DFT results

Calculations on NaYCl<sub>4</sub> (space group P-1, #2) with r2SCAN+rVV10 yield a bulk modulus B<sub>0</sub> of 26 GPa.

With r2SCAN+U+rVV10, we obtain for Mn5(TeO3)4Cl2 (space group P21/c) a formation enthalpy of -1.60 eV/atom.

Calculations on AgIn<sub>3</sub>Sb<sub>2</sub>Te<sub>2</sub> (space group Fmm2, #42) (NM calculation) with DFT-r2SCAN yield a V/N of 34.9 Å³ per atom.

Calculations on Hg2Ru2O7 (space group Fd-3m) with PBEsol+DMFT at 600 K yield a magnetic-ion character at the poorer band edge in DMFT, set to 0 if gapless or if a wide band determines the gap of 0.00 %.

Measurements on RuSi (phase not stated) find a formation enthalpy of -67 kJ/mol, or -0.347 eV/atom (298 K). With DFT-r2SCAN, we obtain for FeSi-type RuSi (space group P213) a formation enthalpy of -0.66 eV/atom.

With DFT-r2SCAN, we obtain for AcAs (space group Fm-3m, #225) a formation enthalpy of -1.78 eV/atom.

With DFT-r2SCAN, we obtain for MnFeB (space group C2/m, #12) a net spin moment of 0.00 μB/atom.

With DFT-r2SCAN, we obtain for Y<sub>4</sub>Si<sub>3</sub>(111) surface (space group I-43d, #220) a surface energy γ of 1.42 J m⁻².